Simulation summary

compound & system & functional & remark & ¹¹⁵In quadrupole coupling C_Q (eQV_zz/h) [MHz] \\
\hline
amorphous InGaZnO4 (cooled at 270 K/ps) & In atom (bonded to 6 O; 2.92 Å from the defect) at interstitial H (charge +1; as a hydroxyl; nearest metals Zn at 2.6 Å, Zn at 2.6 Å, Zn at 2.7 Å, In at 2.9 Å and Ga at 3.1 Å) & HSE06 on r2SCAN geometries & such values missed their lab check, which had only other elements; a learned potential made the glass & 325 \\